Crystal; System; Method; Remark; log10(r_net / s⁻¹) per site at 250 °C, competing reactions neglected; log10(r_net / s⁻¹) per site at 400 °C, competing reactions neglected; log10(r_net / s⁻¹) per site at 550 °C, competing reactions neglected
amorphous SiO2 with 4.1 OH per nm²; "reaction MoF6 → MoF5* + F* at a full inhibitor layer of (dimethylamino)trimethylsilane (bound by SiMe3(NMe2) + H* → SiC3H9* + C2H7N; 2.8 per nm²), 1.45 nm² cell, gas at 10 Pa"; transition-state theory on HSE06-D3(BJ)//r2SCAN+rVV10; "not checked against measurements; from a constrained structure, not a true saddle; includes a rearrangement of the surface; one patch of a glass that a learned potential made; the product can fall back, so it assumes a further step that takes 1 s; the slab has a lower form; with estimated vibrations"; -16.6; -15.6; -15.0